First-principles data

rhombohedral ZnHgSeTe (R3m) | r2SCAN | volume: 29.0 A^3/atom
monoclinic MgZn2O3 (Cm) | PBE | lattice parameter along the a axis: 11.92 Å | b lattice parameter: 3.294 Å | unit-cell parameter c: 7.740 Å
SnS2 (Fd-3m), (001) surface, 7.8 Å film | r2SCAN | γ_surf: 0.39 J/m²
Ga2AsBi (R3m), (11-20) surface, 6.3 Å film | LDA | density of states within about 0.2 eV of the Fermi energy: 0.155 states/eV per atom